- HfZrS2Se2 [P3m1], under +1% of biaxial strain in the (0001) plane: PBE+D3(BJ) lattice constant a 3.709 Å, lattice constant c 11.76 Å
- MoSeTe [P-6m2], neutral Mo-on-Te antisite, 24-atom cell, from the pure elements: r²SCAN+rVV10 (remark: doubtful: it includes the strain energy of another functional's geometry) defect formation energy 4.1 eV
- Ca4As2Se [P-6m2]: LDA mean electron mass 0.18 electron masses
- TiSSe [P3m1], nanosheet, 4L: LDA (remark: doubtful) work function 5.8 eV